First-principles data

Mn2Hg3Se2Te3 in C2/m by DFT-LDA → average DOS within approximately ±0.2 eV of the Fermi level 0.363 states/eV per atom, spin polarization near the Fermi level 20.76 %, highest spin moment of any atom 3.344 μ_B
ScAu6Zn in P4/mmm, on the lattice of TiAu6Zn by MGGAC → average DOS within approximately ±0.2 eV of the Fermi level 0.489 states/eV per atom
Ba4Pt2AuZn in P-6m2, (11-20)-plane biaxial strain: +0.8% by r2SCAN+SOC → average DOS within approximately ±0.2 eV of the Fermi level 0.699 states/eV per atom
Ru7In3 in C2/m by DFT (PBEsol) → softest optical mode frequency at q = 0 (negative if unstable) -64.04 cm^-1
Ni3PdPt4Sn4 in Cm by DFT-LDA (remark: doubtful: it includes the strain energy of another functional's geometry) → formation energy per atom -0.2 eV per atom
Ni5PtCu10 in Cmmm by EAM (force field) → softest optical mode frequency at q = 0 (negative if unstable) 91.45 cm^-1
ordered Ta0.8Nb0.2Mo in P4/mmm by r2SCAN meta-GGA → a 3.221 Å, lattice parameter c 16.08 Å, volumetric mass density 12.90 g/cm3, mean nearest-neighbor separation 2.787 Å, smallest first-neighbour distance of niobium 2.786 Å, longest Nb bond length in the first coordination shell 2.786 Å
RhAg3Pd2 in P4/mmm by r2SCAN-L → calculated energy band gap 0.0 eV